Computed values

compound; space group; system; functional; remark; E_f [eV]
UCr6P4; P-6m2; neutral Cr_P defect (9-fold site), 33-atom supercell, referenced to the pure elements; rVV10; doubtful: it includes the strain energy of another functional's geometry; 2.36
InGa2AlP4; I-4; neutral v_Al defect, 40-atom supercell, referenced to the pure elements; DFT (r2SCAN); -; 5.35
ordered Ta0.75Nb0.25Co2; P-4m2; neutral Nb_Ta defect (next to 12 Co and 4 Ta), 24-atom supercell, referenced to the pure elements; DFT (PBEsol); -; 0.20
Pb6S5Te; C2/m; neutral S vacancy (site 2 of 3), 36-atom cell, from the pure elements; DFT (r2SCAN); -; 2.55
CaNi5; P6/mmm; neutral H_i defect, 36-atom supercell, Ni-rich conditions; DFT (PBEsol); -; -0.34
Sr4Ti4O11; Pmm2; neutral v_Sr defect (site 1 of 4), 38-atom supercell, referenced to the pure elements; optB88-vdW; doubtful: it includes the strain energy of another functional's geometry; 3.90
HfTiRh6; P4/mmm; neutral Hf vacancy, 32-atom cell, from the pure elements; DFT (PBEsol); -; 5.55
W2RuPt; I4/mmm; neutral v_Pt defect, 32-atom supercell, referenced to the pure elements; hybrid DFT (HSE06); doubtful: it includes the strain energy of another functional's geometry; 5.00
Ta3Si2; P4/mbm; neutral Ta-on-Si antisite, 30-atom cell, Si-rich; DFT (r2SCAN); -; 4.70
MoRuRhCo; Pm; neutral v_Ru defect (next to 2 Co, 4 Mo, 4 Rh and 2 Ru), 32-atom supercell, referenced to the pure elements; PET-OMat-S (machine-learned potential); -; 2.25
Ca2H3Br; P-3m1; neutral v_Ca defect, 54-atom supercell, referenced to the pure elements; hybrid DFT (HSE06); doubtful: the cell, or its vacuum, may be too small for this result; 3.33
ordered Hf0.5Zr0.5S2; -; neutral v_Zr defect in a sheet, 24-atom supercell, referenced to the pure elements; DFT (r2SCAN); -; 8.08
ScCuZnAl; F-43m; neutral Sc-on-Zn antisite, 32-atom cell, from the pure elements; DFT (PBEsol); -; 1.42
LaNbO4; P21; neutral v_La defect, 24-atom supercell, referenced to the pure elements; SCAN; doubtful: it includes the strain energy of another functional's geometry; 14.40
ScGeSbTe4; P1; neutral Ge vacancy (site 2 of 2), 28-atom cell, from the pure elements; DFT (PBEsol); -; 0.59
CaAg4P2; Cmmm; neutral Ca_i defect, 35-atom supercell, referenced to the pure elements; SevenNet-l3i5 (machine-learned potential); -; 1.56
CaCu4In; F-43m; neutral v_In defect, 24-atom supercell, referenced to the pure elements; DFT (r2SCAN); -; 1.69
Sc6Rh5Ge; Immm; neutral Ge_Rh defect (site 3 of 3), 24-atom supercell, referenced to the pure elements; r2SCAN+D3(BJ); -; 0.78
BaMg2PtAu; I4mm; neutral Pt_Au defect, 25-atom supercell, referenced to the pure elements; r2SCAN+D3(BJ)-ATM; -; -0.42
Sc2BiO; P4/nmm; neutral O_i defect, 32-atom supercell, referenced to the pure elements; MACE-MPA-0 (machine-learned potential); -; -2.91
ZrPd2; I4/mmm; neutral Zr-on-Pd antisite, 27-atom cell, Zr-rich; r2SCAN+SOC; doubtful: it includes the strain energy of another functional's geometry; 0.38
W2Mo3S6Se4; Cm; neutral v_W defect (next to 3 S and 3 Se), 30-atom supercell, referenced to the pure elements; r2SCAN+rVV10; doubtful: it includes the strain energy of another functional's geometry; 5.95
Sr3CaFe4O12; Amm2; neutral v_Sr defect (site 3 of 3), 40-atom supercell, referenced to the pure elements; r2SCAN+rVV10; doubtful: it includes the strain energy of another functional's geometry; 9.20
Ca4RhPd3; P4/mmm; neutral v_Pd defect (site 2 of 3), 32-atom supercell, referenced to the pure elements; SevenNet-0 (machine-learned potential); -; 1.11